Computed values

crystal  space group  case  method  remark  result
second transition state in the aqueous cleavage of the Si-H bond of Si(SiH3)3-H (a cluster model of silicon) by OH⁻  -  6 further explicit waters, etchant at 1 mol/L, associative path; at this point: Si-H breaks and H transfer  B3LYP-D4/C-PCM  -  Si-H distance (bond to the leaving group) 2.392 Å; magnitude of the imaginary frequency 925 cm-1
the gas-phase dissociative electron attachment e⁻ + WCl5(py) → WCl4(py) + Cl⁻  -  py: pyridine  ωB97M-V//ωB97X-D3(BJ)  not checked against measurements  thermochemical threshold energy at 0 K -0.96 eV
reaction Pt(CH3)3Cp(g) + (CH3)3CNH2(g) → Pt(s) + CH3C(CH2)NH2(g) + 9/2 C2H4(g)  -  -  r2SCAN+rVV10//rev-vdW-DF2  this method missed its lab check, putting depositions too far uphill  electronic reaction energy 2.22 eV; reaction free energy with each gas at 1 bar (200 °C) -0.62 eV; reaction free energy with each gas at 1 bar (300 °C) -1.16 eV; reaction free energy with each gas at 1 bar (400 °C) -1.68 eV
beta-Ga2O3  C2/m  Zn on Ga's site next to a vacancy of O, in its lowest form at each charge  HSE06 hybrid DFT  its two charges lie on unlike sites or axes; not checked against measurements  transition level above the valence band top at a hydrostatic volume change of -1.5% (+1/-1) 3.129 eV; transition level above the valence band top at a hydrostatic volume change of +1.5% (+1/-1) 3.201 eV; transition level above the valence band top at -2% biaxial strain in the (001) plane (+1/-1) 3.060 eV; transition level above the valence band top at +2% biaxial strain in the (001) plane (+1/-1) 3.163 eV; transition level above the valence band top at -1% strain under uniaxial stress along [100] (+1/-1) 3.201 eV; transition level above the valence band top at +1% strain under uniaxial stress along [100] (+1/-1) 3.128 eV
bare GaAs(111)B-(2×2)  -  reaction InCl(g) → InCl* (adsorption of a growth species), 1.66 nm² cell  rev-vdW-DF2//r2SCAN+rVV10  not checked against measurements; a bond of the slab itself opens  adsorption energy (negative if bound) -0.59 eV
TiSi2  Cmcm  interstitial Sn  RPBE on r2SCAN geometries  not checked against measurements; it pushes an atom of Si off its site  solution energy (against bulk Sn) 5.64 eV
Mo interstitial in a-Y2O3  -  charge 0, mean over cells' lowest sites  r2SCAN meta-GGA  this method missed its lab check; a learned potential made the glass; charge or spin leaves the guest in some cells  distance from Mo to its nearest atom 2.05 Å
slab of Pca2_1 Hf0.5Zr0.5O2(001) in contact on both sides with the Si face of short-circuited CoSi2(001) electrodes  -  8 cation planes thick, ordered alloy, fluorite-type CoSi2 strained to fit the film, abrupt single-domain model, polarization counted from cubic fluorite, with 1/2 H added for each outermost cation at its top interface, polarized away from the top interface  r2SCAN+rVV10  the same calculation in HSE06 missed its lab check; the electrode is strained by up to 5.1%  electron barrier (interface that the polarization points away from) 1.39 eV; electron barrier (interface that the polarization points toward) 1.52 eV; hole barrier (interface that the polarization points away from) 3.19 eV; hole barrier (interface that the polarization points toward) 3.06 eV
orthorhombic HfSi2  Cmcm  self-supporting film (orientation (110), thickness 0.83 nm), 14 atomic layers, both faces Si-terminated and cut 0.38 Å above the next Si layer  RPBE on rescaled r2SCAN geometries  not checked against measurements  excess energy over the bulk crystal (0 K, surplus atoms referred to diamond Si) 0.358 eV/atom; excess energy per nominal surface area (0 K, surplus atoms referred to diamond Si) 1.44 J/m²
amorphous In-Ga-Zn oxide (In:Ga:Zn = 1:3:6)  -  Ga atom (with a share of the trapped electrons; neighbours O at 1.88, 1.94, 1.98 and 2.15 Å; nearest metal In at 2.59 Å; 2.0 Å from the defect) at an O vacancy holding one H (charge -1; as H on metal; the missing O was bonded to 1 In, 1 Ga and 2 Zn; nearest metals Zn at 1.9 Å, Zn at 2.0 Å, Ga at 2.0 Å, In at 2.2 Å and Zn at 2.8 Å)  LAK on r2SCAN geometries  such values missed their lab check; a learned potential made the glass; it may ionize in a larger cell; metals trap two of the electrons, and in HSE06 such forms are almost never as stable as charge +1  quadrupole coupling C_Q of ⁷¹Ga -12.4 MHz; field-gradient asymmetry η 0.50
(101) surface of α-cristobalite SiO2 with 4.9 Q³ silanols/nm²  -  band of the rock of CH3 bonded to N (the 3rd highest in wavenumber of 3 such; 3 modes per cell) at the reacting site after the step O-Mo(NMe2)3* → O-MoH(NMe2)2* + MeN=CH2 (earlier: Mo(NMe2)4 binds at O-H and loses NMe2 as HNMe2), 1.6 nm² cell  r2SCAN+rVV10  such values missed their lab check in r2SCAN+rVV10; the product may have lower forms  harmonic wavenumber (intensity-weighted mean) 1066 cm-1; harmonic wavenumber with D in place of H 823 cm-1
a Si vacancy near the interface of SiO2 on Si0.75Ge0.25(001) strained to Si  -  0.9 Å into the Si0.75Ge0.25 from interface 1, at a site bonded to 2 O + 2 Si, Fermi level at the VBM of Si0.75Ge0.25, against Si  HISS  one site in one model; the defect moves or rebonds away from this site; includes a wider rearrangement of the stack; not checked against measurements  formation energy (charge -1) 2.80 eV
uncoated wurtzite-phase ZnO (10-10)  -  ordered monolayer of the sulfonic acid C10H5F17O3S (R-SO3H → RSO3* + H*, R = 1H,1H,2H,2H-perfluorodecyl, H* on a surface anion), 2.98 molecules per nm², 1 per cell  BEEF-vdW on rev-vdW-DF2 geometries  this kind of calculation missed its lab check; such changes were mostly too negative  change in work function on coating (the step in the vacuum level, with no band bending) 0.82 eV
GaN  -  Al(Ga)–Cd(Ga) center, charge -1, atom: Al with 4 N at 1.84 to 1.91 Å, part of the defect  PBEsol ΔSCF on r2SCAN geometries  such values missed their lab check, which had only other elements  core-level Al 2p binding-energy shift (relative to Al on Ga's site at charge 0) -0.55 eV
HfO2(-111) (monoclinic, hydroxylated, 2.3 terminal OH nm⁻² + 2.3 bridging OH nm⁻²)  -  C atom (bonded to 3 H and B; one of 2 alike) of intact adsorbed BMe3, coverage 0.76 per nm²  PBEsol ΔSCF on r2SCAN+rVV10 geometries  not checked against measurements  core-level C 1s binding-energy shift (relative to C bonded to 3 H and B in gaseous BMe3) -1.98 eV
alpha-Al2O3  R-3c  interstitial Pt, net spin 1 μB at charge -1 and 0 μB at charge -2, in a metastable form at charge -2  HISS  one charge is never the lowest (negative U); such barriers missed their lab check, and real ones can be far lower  classical capture barrier from the configuration-coordinate curves (electron capture at charge -1) 0.31 eV; Marcus capture barrier (electron capture at charge -1) 0.17 eV
antipolar orthorhombic Pbca ZrO2 with a lanthanum cation fraction of 6.25% and a compensating oxygen-vacancy concentration of 1.56% of O sites  -  clamped to the polar phase's (001) plane at 0% biaxial strain, in its own lowest orientation, one quasi-random Zr30La2O63 cell  HSE06 on r2SCAN+rVV10 geometries  not checked against measurements  highest filled level relative to the polar Pca21 film's (aligned at the anions) -0.06 eV; lowest empty level relative to the polar Pca21 film's (aligned at the anions) 0.05 eV
baddeleyite (ZrO2)  -  Ta(Zr)–H(i) center, charge +1, spin 1/2, about C1 symmetry, nucleus: Ta with 7 O at 2.06 to 2.20 Å and 1 H at 2.36 Å, part of the defect and with the most spin  PBEsol on HSE06 geometries  transition-metal guests' couplings missed their lab check; this charge is never the stable one; the orbital term is left out, and may be large; the isotropic part lacks core polarization  axial ¹⁸¹Ta hyperfine coupling b (A∥ = a + 2b) -52.4 MHz
O_N defect near the Al2O3-on-GaN(0001) interface  -  4.1 Å into the GaN from interface 1, the Ga face, (0001), of GaN against Al2O3  HSE06 hybrid DFT  one site in one model; shallow levels aren't counted  stable charge across the gap of GaN 1 e
clean Rh(111)  -  reaction W(CO)6 → W(CO)5* + CO* (dissociative adsorption), 0.99 nm² cell  r2SCAN+rVV10  r2SCAN+rVV10's magnetism here may be an artefact  zero-point correction to the adsorption energy before reaction -0.06 eV; zero-point correction to the reaction energy (from the separated reactants to the product) -0.09 eV
4H-SiC  -  Mg(Si)–Ti(Si) center, 4H polytype, charge 0, spin 1, on the quasi-cubic site of Si and the quasi-cubic site of Si, about C1 symmetry, nucleus: C with 3 Si at 1.85 to 1.87 Å and 1 Mg at 2.14 Å, with the most spin  r2SCAN on HSE06 geometries  the ground state is unsure  net spin on the atom (in its Voronoi cell) 0.464 electrons
amorphous gallium-zinc oxide (1:5 Ga:Zn)  -  Ga atom (neighbours O at 1.82, 1.84, 1.87 and 1.90 Å; nearest metal Zn at 2.77 Å; 4.67 Å from the defect) at an O vacancy holding one H (charge 0; as H on metal; the missing O was bonded to 1 Ga and 2 Zn; nearest metals Zn at 1.6 Å, Ga at 1.9 Å, Zn at 1.9 Å, Zn at 3.1 Å and Zn at 3.5 Å)  HSE06 on r2SCAN geometries  a learned potential made the glass; it may ionize in a larger cell; this form is never the stable one in HSE06  net s spin on the atom (in its PAW sphere) 0.004 electrons; net p spin on the atom (in its PAW sphere) 0.003 electrons; net d spin on the atom (in its PAW sphere) 0.001 electrons
gas-phase reaction W(OH)3Cl3 + H2O → W(OH)4Cl2 + HCl  -  -  transition-state theory with Eckart tunneling on CCSD(T)//ωB97X-D3(BJ)  the same calculation in ωB97M-V missed its lab check on rates; a lower saddle may exist; its basis overbinds saddles with such heavy atoms, so the barrier is probably too low  log10 of the rate constant in cm³ molecule⁻¹ s⁻¹ (100 °C, high-pressure limit) -22.1; log10 of the rate constant in cm³ molecule⁻¹ s⁻¹ (200 °C, high-pressure limit) -20.5; log10 of the rate constant in cm³ molecule⁻¹ s⁻¹ (300 °C, high-pressure limit) -19.4; log10 of the rate constant in cm³ molecule⁻¹ s⁻¹ (400 °C, high-pressure limit) -18.6
layered hexagonal (held flat) AlN with Li on 12.5% of the cation sites and Ta on 12.5% of the cation sites  -  stress-free, one quasi-random Al36Li6Ta6N48 cell  r2SCAN+rVV10  -  effective coordination number of N 4.3; mean bond length of N 1.958 Å